When wurtzite CdTe (P63mc) ((0001)-plane biaxial strain: +0.8%) is calculated with DFT-PBEsol, the strain normal to the (0001) plane is -0.618 %.

When trigonal CoPtCu (P3m1) ((0001)-plane biaxial strain: +0.8%) is calculated with DFT-PBEsol, the strain normal to the (0001) plane is -0.619 %.

When 8H-SiC ((0001)-plane biaxial strain: +2%) is calculated with DFT-PBEsol, the strain normal to the (0001) plane is -0.412 %.

We ran PBE+D3(BJ) on Ga2B3N4As (R3m) (-1.2% biaxial strain in the (0001) plane) and found that its strain normal to the (0001) plane is 0.045 %.

We ran DFT-PBEsol on trigonal Sn2SiGe3 (P3m1) ((0001)-plane biaxial strain: -1%) and found that its strain normal to the (0001) plane is 0.488 %.

When rhombohedral MnCoSn2O6 (R3) ((0001)-plane biaxial strain: -3%) is calculated with DFT-PBE (remark: not the ground state), the strain normal to the (0001) plane is 3.297 %.

We ran DFT-PBEsol on 2H-CuGaO2 (P63/mmc) (+1% biaxial strain in the (0001) plane) and found that its strain normal to the (0001) plane is -0.433 %.

We ran DFT-PBEsol on rhombohedral Na6PBi (R-3m) ((0001)-plane biaxial strain: +2.4%) and found that its strain normal to the (0001) plane is -0.296 %.

We ran PBE+D3(BJ) on trigonal WMo3S3Se5 (P3m1) ((0001)-plane biaxial strain: -1.5%) and found that its strain normal to the (0001) plane is 0.560 %.

We ran DFT-PBE on rhombohedral Cd3Hg2S3Se2 (R3m) ((0001)-plane biaxial strain: -1.5%) and found that its strain normal to the (0001) plane is 1.256 %.

When rhombohedral Mg2CdZn5Se8 (R3m) ((0001)-plane biaxial strain: -1%) is calculated with DFT-PBE, the strain normal to the (0001) plane is 0.675 %.

We ran DFT-PBEsol on CoZn5O6 (P3m1) (+2% biaxial strain in the (0001) plane) and found that its strain normal to the (0001) plane is -2.094 %.

We ran DFT-PBE on rhombohedral Hf5C2N3 (R-3m) ((0001)-plane biaxial strain: -2.4%) and found that its strain normal to the (0001) plane is 1.528 %.

When rhombohedral BeGeS3 (R3m) ((0001)-plane biaxial strain: -0.8%) is calculated with PBE+D3(BJ), the strain normal to the (0001) plane is 0.303 %.

When rhombohedral ScGaO3 (R3c) ((0001)-plane biaxial strain: +1%) is calculated with DFT-PBE, the strain normal to the (0001) plane is -0.775 %.

When CaZn2P2 (P-3m1) (-1% biaxial strain in the (0001) plane) is calculated with DFT-PBEsol, the strain normal to the (0001) plane is 0.564 %.

When WSiC2 (P3m1) (-0.75% biaxial strain in the (0001) plane) is calculated with DFT-PBEsol, the strain normal to the (0001) plane is 0.423 %.

We ran DFT-PBE on trigonal TaNbCN (P3m1) ((0001)-plane biaxial strain: -1.2%) and found that its strain normal to the (0001) plane is 1.208 %.

When trigonal Ag2InSn (P3m1) ((0001)-plane biaxial strain: +2%) is calculated with DFT-PBEsol, the strain normal to the (0001) plane is -1.694 %.

When hexagonal WN (P63mc) ((0001)-plane biaxial strain: -1.2%) is calculated with DFT-PBEsol, the strain normal to the (0001) plane is 0.870 %.

We ran PBE+D3(BJ) on Nb2Mo2SSe7 (P3m1) (+0.5% biaxial strain in the (0001) plane) and found that its strain normal to the (0001) plane is -0.209 %.

When trigonal In2GaAl5N8 (P3m1) ((0001)-plane biaxial strain: -1.6%) is calculated with DFT-PBE, the strain normal to the (0001) plane is 0.840 %.

We ran rev-vdW-DF2 on trigonal Sn8C7Ge (P3m1) ((0001)-plane biaxial strain: +1.6%) and found that its strain normal to the (0001) plane is -0.913 %.

We ran DFT-PBEsol on Zr2Ti3N5 (R-3m) (+3% biaxial strain in the (0001) plane) and found that its strain normal to the (0001) plane is -2.335 %.